Simulation summary

initially clean TiN(100) surface with O added to a coverage of 11.2 × 10¹⁴ cm⁻², recoil ejection of Ti from the surface, kick along the outward normal to the Ti atom, which has 1 Ti-N and 4 Ti-O bonds to the surface and lies 0.42 Å below the highest atom, 0.71 nm² cell at 0 K / r2SCAN molecular dynamics (remark: not checked against measurements; the free atom's calculated spin isn't the real one's; from the kinematics of one elastic head-on hit from behind, so not a sputtering threshold) / minimum He ion energy to give the threshold recoil 79.2 eV / minimum Ne ion energy to give the threshold recoil 27.0 eV / minimum Ar ion energy to give the threshold recoil 22.7 eV / minimum Kr ion energy to give the threshold recoil 24.4 eV / minimum Xe ion energy to give the threshold recoil 28.8 eV / minimum electron energy to give the threshold recoil 363 keV
amorphous In-Ga-Zn oxide (In:Ga:Zn = 5:1:6), O atom (bonded to 2 In and 1 Zn; 1.87 Å from the defect) at interstitial H (charge -1; as a hydroxyl; nearest metals Zn at 2.3 Å, Zn at 2.6 Å, In at 2.7 Å, In at 2.9 Å and In at 2.9 Å) / r2SCAN (remark: not checked against measurements; a learned potential made the glass; it may ionize in a larger cell; metals trap two of the electrons, and in HSE06 such forms are almost never as stable as charge +1; includes a lasting rearrangement of the glass; without the cell's charged background, about 0.2 eV higher per unit of positive charge; with the core hole its sign may differ) / initial-state O 1s binding-energy shift (relative to its element's mean in the defect-free film) -0.04 eV / initial-state O 1s binding-energy shift (relative to the same atom without the defect) 0.26 eV
a-InGaO (In:Ga = 2:1), Ga atom (bonded to 4 O at 1.83 to 1.86 Å), defect-free, quenched sample 7 / LAK on r2SCAN geometries (remark: such values missed their lab check; a learned potential made the glass) / quadrupole coupling C_Q of ⁷¹Ga -20.0 MHz
a-GaZnO (Ga:Zn = 2:1), Ga atom (bonded to 4 O; 3.07 Å from the defect) at an O vacancy (charge 0; the missing O was bonded to 2 Ga and 1 Zn; nearest metals Ga at 1.4 Å, Ga at 1.5 Å, Zn at 2.1 Å, Zn at 3.1 Å and Ga at 3.1 Å) / r2SCAN (remark: such values missed their lab check; a learned potential made the glass) / quadrupole coupling C_Q of ⁷¹Ga -11.3 MHz / field-gradient asymmetry η 0.66
Al2Pt in Fm-3m, indium-on-aluminum substitution, rich limits set by the pure elements or spontaneous vacancies, ignoring other compounds / optB86b-vdW on r2SCAN geometries (remark: not checked against measurements) / solution energy (Pt-rich, In from bulk In) -0.34 eV / solution energy (Al-rich, In from bulk In) 0.99 eV
silicon (100) surface (2×1) whose dimers each carry one hydrogen atom and one OH group, with all the groups on the same side of the row, Si atom (in Cl2Si; bonded to 2 Cl, and to O and Si of the surface) of reacted SiCl2 (turned into Cl2HOSi (with OH from the slab, on Si)), coverage 0.85 per nm² / PBEsol ΔSCF on r2SCAN+rVV10 geometries (remark: not checked against measurements; the surface is metastable, as it has a lower form; other products may be lower) / core-level Si 2p3/2 binding-energy shift (relative to Si bonded to 2 Cl in gaseous SiCl2) -2.87 eV
α-Al2O3 in R-3c, complex of a zirconium-on-aluminum substitution and a fluorine-on-oxygen substitution, charge +1, spin 1/2, about C1 symmetry, nucleus: Al with 6 O at 1.83 to 1.98 Å, 3.56 Å from the atom with the most spin / HSE06 (remark: the isotropic part lacks core polarization) / isotropic ²⁷Al hyperfine coupling a 12.6 MHz / axial ²⁷Al hyperfine coupling b (A∥ = a + 2b) 0.93 MHz
a-GaZnO (Ga:Zn = 1:1), Zn atom (bonded to 4 O at 1.94 to 2.02 Å) (the higher in coupling of 2 such), defect-free, quenched sample 5 / LAK on r2SCAN geometries (remark: such values missed their lab check; a learned potential made the glass) / quadrupole coupling C_Q of ⁶⁷Zn 24.3 MHz